First-principles data

According to harmonic transition-state theory on r2SCAN+rVV10//rev-vdW-DF2, the reaction H2O* + Cl* → HCl* + OH* on Mo(321) precovered with 7.2 Cl per nm² (1.11 nm² cell) (remark: the same calculation in rev-vdW-DF2 missed its lab check on clean surfaces' barriers) has a log₁₀(k1/s⁻¹), forward step, per site with θ = 1 for each adsorbed reactant, T = 200 °C of 3.8, a log₁₀(k1/s⁻¹), forward step, per site with θ = 1 for each adsorbed reactant, T = 300 °C of 5.3, a log₁₀(k1/s⁻¹), forward step, per site with θ = 1 for each adsorbed reactant, T = 400 °C of 6.4 and a log10 of the site-normalized backward rate constant in s⁻¹ at unit coverages, 300 °C of 10.7.

At the harmonic transition-state theory on optB88-vdW//rev-vdW-DF2 level, the elementary step SiH3N(CH3)2* ⟶ N(CH3)2* + SiH3* on NbSi2(10-12) (Si termination) precovered with 7.8 CH3/nm² (1.53 nm² cell) (remark: the same calculation in rev-vdW-DF2 missed its lab check on clean surfaces' barriers; the surface itself rearranges; the saddle has no imaginary mode on a rigid slab; the layer rearranges into a higher form than its reference, and a lower one may exist; may include a further rebuilding of the surface; may be too fast, as any rise to the separated fragments isn't counted) shows a log10 of the rate constant of the forward reaction in s⁻¹ at 200 °C of -7.7, a log10 of the rate constant of the forward reaction in s⁻¹ at 300 °C of -4.8 and a log10 of the rate constant of the forward reaction in s⁻¹ at 400 °C of -2.7.

At the harmonic transition-state theory on rev-vdW-DF2 level, the reaction NiCp(NO)* → Ni(Cp)* + NO* on Ni-terminated δ-Ni2Si(100) (axes b < a < c) precovered with 5.7 CH3 per nm² (1.05 nm² cell) (remark: this method missed its lab check on clean surfaces' barriers; the layer rearranges into a higher form than its reference, and a lower one may exist; DFT didn't follow the whole path; may be too fast, as any rise to the separated fragments isn't counted) shows a log10 of the rate constant of the forward reaction in s⁻¹ at 200 °C of 4.8, a log10 of the rate constant of the forward reaction in s⁻¹ at 300 °C of 6.3, a log10 of the rate constant of the forward reaction in s⁻¹ at 400 °C of 7.4 and a log10 of the reactive sticking coefficient at 300 °C, neglecting site blocking by the layer of 0.0.

At the harmonic transition-state theory on rev-vdW-DF2 level, the reaction Ti(CH3)2(Cp)* → Ti(CH3)2* + (Cp)* on Si/Ti-terminated C54-TiSi2(131) (axes a < b < c) (remark: this method missed its lab check on barriers; a much lower path may exist; DFT didn't follow the whole path) shows a log10 of the rate constant of the forward reaction in s⁻¹ at 200 °C of 0.2, a log10 of the rate constant of the forward reaction in s⁻¹ at 300 °C of 2.5, a log10 of the rate constant of the forward reaction in s⁻¹ at 400 °C of 4.2 and a log10 of the site-normalized backward rate constant in s⁻¹ at unit coverages, 300 °C of -3.0.

According to harmonic transition-state theory on rev-vdW-DF2, the reaction Al(Me-amd)Cl2* → Al(Me-amd)Cl* + Cl* on Al/Cu-terminated θ-CuAl2(101) (Me-amd: N,N'-dimethylacetamidinate) (remark: this method missed its lab check on barriers; an earlier saddle may be higher; no saddle was found on the path) has a log10 of the rate constant of the forward reaction in s⁻¹ at 200 °C of 12.9, a log10 of the rate constant of the forward reaction in s⁻¹ at 300 °C of 13.1, a log10 of the rate constant of the forward reaction in s⁻¹ at 400 °C of 13.1, a log10 of the site-normalized backward rate constant in s⁻¹ at unit coverages, 300 °C of 12.9 and a log10 of the fraction of gas-phase collisions with the surface that lead to reaction at 300 °C of 0.0.

According to harmonic transition-state theory on rev-vdW-DF2, the dissociation step *SiF3N(CH3)2 → *N(CH3)2 + *SiF3 on the (0001) facet of Ti5Si3 terminated by both Si and Ti (remark: this method missed its lab check on barriers; the program warned about an electronic state) has a log10 of the rate constant of the forward reaction in s⁻¹ at 200 °C of 8.0, a log10 of the rate constant of the forward reaction in s⁻¹ at 300 °C of 8.9, a log10 of the rate constant of the forward reaction in s⁻¹ at 400 °C of 9.6, a log10 of the site-normalized backward rate constant in s⁻¹ at unit coverages, 300 °C of 2.3 and a log10 of the fraction of gas-phase collisions with the surface that lead to reaction at 300 °C of 0.0.

According to harmonic transition-state theory on r2SCAN+rVV10//rev-vdW-DF2, the dissociation step *SiClN(CH3)2 → *N(CH3)2 + *SiCl on the (110) facet of CoSi2 terminated by both Co and Si (remark: the same calculation in rev-vdW-DF2 missed its lab check on barriers) has a log10 of the rate constant of the forward reaction in s⁻¹ at 200 °C of 7.2, a log10 of the rate constant of the forward reaction in s⁻¹ at 300 °C of 8.3, a log10 of the rate constant of the forward reaction in s⁻¹ at 400 °C of 9.0 and a log10 of the site-normalized backward rate constant in s⁻¹ at unit coverages, 300 °C of 0.4.

According to harmonic transition-state theory on r2SCAN+rVV10//rev-vdW-DF2, cyclo[CH2CH2CH2CH2CH2]* → cyclo[CH2CH2CH2CH2CH]* + H* on the Al-terminated (10-11) surface of Ni2Al3 (remark: the same calculation in rev-vdW-DF2 missed its lab check on barriers) has a log10 of the rate constant of the forward reaction in s⁻¹ at 200 °C of 2.5, a log10 of the rate constant of the forward reaction in s⁻¹ at 300 °C of 4.1, a log10 of the rate constant of the forward reaction in s⁻¹ at 400 °C of 5.2, a log10 of the site-normalized backward rate constant in s⁻¹ at unit coverages, 300 °C of -0.7 and a log10 of the fraction of gas-phase collisions with the surface that lead to reaction at 300 °C of -8.0.

At the harmonic transition-state theory on r2SCAN+rVV10//rev-vdW-DF2 level, the reaction HCOOH* → CHOH* + O* on Ru(0001) precovered with 1.9 chd per nm² (1.59 nm² cell, chd: 1,3-cyclohexadiene) (remark: the same calculation in rev-vdW-DF2 missed its lab check on clean surfaces' barriers) shows a log10 of the rate constant of the forward reaction in s⁻¹ at 200 °C of 6.1, a log10 of the rate constant of the forward reaction in s⁻¹ at 300 °C of 7.2 and a log10 of the rate constant of the forward reaction in s⁻¹ at 400 °C of 8.0.

According to harmonic transition-state theory on RPBE//rev-vdW-DF2, Al(C2H5)* → Al* + C2H5* on the Al/Ru-terminated RuAl(110) surface has a log10 of the rate constant of the forward reaction in s⁻¹ at 200 °C of -0.7, a log10 of the rate constant of the forward reaction in s⁻¹ at 300 °C of 1.5, a log10 of the rate constant of the forward reaction in s⁻¹ at 400 °C of 3.1 and a log10 of the site-normalized backward rate constant in s⁻¹ at unit coverages, 300 °C of 8.7.

At the harmonic transition-state theory on optB88-vdW//rev-vdW-DF2 level, CHCCHCHCHC_ad → CHCHCHC_ad + CHC_ad on NiSi(010) (Ni/Si-term., b < a < c) (remark: the same calculation in rev-vdW-DF2 missed its lab check on barriers; the surface itself rearranges; a much lower path may exist) shows a log10 of the rate constant of the forward reaction in s⁻¹ at 200 °C of -7.0, a log10 of the rate constant of the forward reaction in s⁻¹ at 300 °C of -3.4, a log10 of the rate constant of the forward reaction in s⁻¹ at 400 °C of -0.9 and a log10 of the site-normalized backward rate constant in s⁻¹ at unit coverages, 300 °C of 1.3.

According to harmonic transition-state theory on r2SCAN+rVV10//rev-vdW-DF2, the reaction CF3C(O)2CC(CF3)O* → CC(CF3)O* + CF3C(O)O* on Rh(100) (remark: the same calculation in rev-vdW-DF2 missed its lab check on barriers) has a log10 of the rate constant of the forward reaction in s⁻¹ at 200 °C of 5.8, a log10 of the rate constant of the forward reaction in s⁻¹ at 300 °C of 7.2, a log10 of the rate constant of the forward reaction in s⁻¹ at 400 °C of 8.1 and a log10 of the site-normalized backward rate constant in s⁻¹ at unit coverages, 300 °C of 0.3.

According to harmonic transition-state theory on r2SCAN+rVV10//rev-vdW-DF2, Al(CH3)2Cl* → Al(CH3)2* + Cl* on Al/Rh-terminated RhAl(110) with 5.9 Cl/nm² preadsorbed (1.01 nm² cell) (remark: the same calculation in rev-vdW-DF2 missed its lab check on clean surfaces' barriers; the layer rearranges into a higher form than its reference, and a lower one may exist; an adsorbed state may be short-lived; only an estimate, as no saddle converged; may be too fast, as any rise to the separated fragments isn't counted) has a log10 of the rate constant of the forward reaction in s⁻¹ at 200 °C of 4.5, a log10 of the rate constant of the forward reaction in s⁻¹ at 300 °C of 6.1 and a log10 of the rate constant of the forward reaction in s⁻¹ at 400 °C of 7.2.

According to harmonic transition-state theory on RPBE//rev-vdW-DF2, the reaction Ni(CH2CHCH2)2* → Ni(CH2CHCH2)(CH2CHCH)* + H* on Al/Ni-terminated NiAl(110) precovered with 2.1 CH2CHCH2 per nm² (0.94 nm² cell) (remark: may be too fast, as any rise to the separated fragments isn't counted; the reactant is unbound in this method, so this means little) has a log10 of the rate constant of the forward reaction in s⁻¹ at 200 °C of 11.1, a log10 of the rate constant of the forward reaction in s⁻¹ at 300 °C of 11.6 and a log10 of the rate constant of the forward reaction in s⁻¹ at 400 °C of 12.0.

At the harmonic transition-state theory on rev-vdW-DF2 level, the reaction IrCp(CO)2* → IrCp(CO)* + CO* on Ir(111) precovered with 1.9 (Cp) per nm² (1.61 nm² cell) (remark: this method missed its lab check on clean surfaces' barriers; an adsorbate's ring lies on the surface, and has nearly left its metal; the layer has a lower arrangement that the search missed; may be too fast, as any rise to the separated fragments isn't counted) shows a log10 of the rate constant of the forward reaction in s⁻¹ at 200 °C of 12.5, a log10 of the rate constant of the forward reaction in s⁻¹ at 300 °C of 12.8 and a log10 of the rate constant of the forward reaction in s⁻¹ at 400 °C of 13.0.

At the harmonic transition-state theory on r2SCAN+rVV10//rev-vdW-DF2 level, HfF4* + SiCl3* → HfF3* + SiCl3F* on the Si-terminated HfSi(210) surface, Miller indices referred to axes b < c < a (remark: the same calculation in rev-vdW-DF2 missed its lab check on barriers; further bonds break past the saddle) shows a log₁₀(k1/s⁻¹), forward step, per site with θ = 1 for each adsorbed reactant, T = 200 °C of -9.5, a log₁₀(k1/s⁻¹), forward step, per site with θ = 1 for each adsorbed reactant, T = 300 °C of -5.3, a log₁₀(k1/s⁻¹), forward step, per site with θ = 1 for each adsorbed reactant, T = 400 °C of -2.4 and a log10 of the site-normalized backward rate constant in s⁻¹ at unit coverages, 300 °C of 13.1.